Compound & Space group & Case & measured & Theory & Remark & Result \\
\hline
Ga5P2AsSb2 & I-4m2 & -3% biaxial strain in the (001) plane, other dimensions held & - & DFT-r2SCAN & - & hole mass (harmonic mean over directions) 0.159 m_e; energy relative to the unstrained cell 23.49 meV/atom; mean in-plane stress, positive in tension -5.477 GPa \\
W3MoO12 & Pmmm & +1.6% biaxial strain in the (010) plane, other dimensions held & - & r2SCAN+rVV10 & doubtful & hole mass (harmonic mean over directions) 1.746 m_e \\
Cu2GaAlS4 & I-4 & - & - & DFT-r2SCAN & - & hole mass (harmonic mean over directions) 0.666 m_e \\
AuGaCl4 & P-1 & on the lattice of HgGaCl4 & - & rev-vdW-DF2 & doubtful & hole mass (harmonic mean over directions) 2.028 m_e \\
SrZrTeO$_{6}$ & P312 & - & - & N12 & - & hole mass (harmonic mean over directions) 5.364 m_e; shear modulus (Hill average) 43.16 GPa; Young's modulus (Hill average) 112.0 GPa; elastic constant C11 213.1 GPa; elastic constant C12 108.3 GPa \\
CaGeTe$_{2}$ & P4/mmm & - & - & optB88-vdW & - & hole mass (harmonic mean over directions) 0.133 m_e \\
Ga5P3Se3 & Pmm2 & - & - & DFT-r2SCAN & - & hole mass (harmonic mean over directions) 0.622 m_e \\
Na$_{6}$AsPS$_{8}$ & Pm & +2% [001] uniaxial strain & - & DFT-PBEsol & doubtful & hole mass (harmonic mean over directions) 4.282 m_e \\
Cs4RbAuO2Te & P4/mmm & - & - & DFT-HSE06 & doubtful & hole mass (harmonic mean over directions) 1.845 m_e \\
C6H16I2N2Pd & C2/c & at 3 GPa & - & DFT-r2SCAN & doubtful & hole mass (harmonic mean over directions) 1.683 m_e \\
magnesium tin selenide (MgSn$_{2}$Se$_{3}$) & C2/c & - & - & DFT-r2SCAN & - & hole mass (harmonic mean over directions) 0.186 m_e; energy relative to the Immm order 2.114 meV/atom \\
niobium molybdenum oxide (Nb$_{2}$MoO$_{8}$) & Cmm2 & - & - & WC & - & hole mass (harmonic mean over directions) 2.253 m_e \\
silicon diselenide & I4/mcm & - & - & rev-vdW-DF2 & - & hole mass (harmonic mean over directions) 1.470 m_e \\
AsNO & Cc & using the PNO cell parameters & - & DFT-r2SCAN & - & hole mass (harmonic mean over directions) 1.462 m_e; shear modulus (Hill average) 20.26 GPa; Young's modulus (Hill average) 55.93 GPa; Poisson's ratio (Hill average) 0.380; longitudinal speed of sound in a polycrystal 4.752 km/s \\
barium molybdenum oxide (Ba$_{2}$MoO$_{5}$) & I4mm & - & - & DFT-PBEsol & doubtful & hole mass (harmonic mean over directions) 7.892 m_e \\
beta-tin(II) sulfide & - & - & SnS (orthorhombic, Pnma): hole mass = 0.95 m_e (density-of-states) & optB88-vdW & - & hole mass (harmonic mean over directions) 0.143 m_e \\
carbon dioxide & P4$_{2}$/mnm & - & - & DFT (LDA) & doubtful & hole mass (harmonic mean over directions) 2.719 m_e \\
Mg$_{3}$As$_{2}$O$_{8}$ & Cmce & - & - & DFT-PBEsol & doubtful & hole mass (harmonic mean over directions) 3.144 m_e \\
rubidium zinc chloride (RbZn$_{2}$Cl$_{5}$) & C2 & - & - & DFT-r2SCAN & doubtful & hole mass (harmonic mean over directions) 1.755 m_e \\
Sn$_{6}$H$_{18}$F$_{2}$N$_{2}$Pd & C2/m & - & - & rVV10 & doubtful & hole mass (harmonic mean over directions) 8.550 m_e \\
lanthanum oxyorthosilicate & C2/c & - & - & DFT-PBEsol & - & hole mass (harmonic mean over directions) 2.059 m_e \\
C$_{4}$H$_{12}$Br$_{4}$FeAs & F-43m & applied [001]–[110] shear of +3% & - & rVV10 & - & hole mass (harmonic mean over directions) 1.065 m_e; largest spin moment on one atom 3.672 μB; energy relative to the unstrained cell 0.234 meV/atom; shear stress 0.166 GPa \\
sodium lanthanum titanate & P4/mmm & using the NaLaSn$_{2}$O$_{6}$ cell parameters & - & DFT-PBEsol & doubtful & hole mass (harmonic mean over directions) 1.533 m_e \\
BNH2 & P43212 & at 1.5 GPa & - & r2SCAN+D3(BJ) & - & hole mass (harmonic mean over directions) 6.072 m_e \\
α-TeO2 & P41212 & +3% biaxial strain in the (001) plane & - & DFT-r2SCAN & doubtful: two programs disagree under PBEsol & hole mass (harmonic mean over directions) 3.726 m_e \\
Ca$_{2}$GeF$_{8}$ & C2/m & - & - & DFT-PBEsol & doubtful & hole mass (harmonic mean over directions) 2.974 m_e \\
gallium yttrium nitride (Ga$_{4}$Y$_{3}$N$_{7}$) & R3m & - & - & DFT-PBEsol & - & hole mass (harmonic mean over directions) 0.479 m_e \\
Ag3InP2O8 & C2/m & - & - & DFT-PBEsol & doubtful & hole mass (harmonic mean over directions) 5.053 m_e \\
CaIn$_{2}$SiO$_{6}$ & Cc & -1.2% (001) biaxial strain & - & EV93 & doubtful & hole mass (harmonic mean over directions) 2.663 m_e \\
Ag$_{2}$CdSiS$_{2}$Se$_{2}$ & C2 & - & - & DFT-PBEsol & - & hole mass (harmonic mean over directions) 0.992 m_e \\
In$_{2}$Te$_{2}$S$_{3}$ & C2/m & - & - & r2SCAN+D3(BJ) & - & hole mass (harmonic mean over directions) 0.246 m_e \\
C6H14O5 & C2 & at 4.5 GPa & - & r2SCAN+D3(BJ) & - & hole mass (harmonic mean over directions) 1.867 m_e \\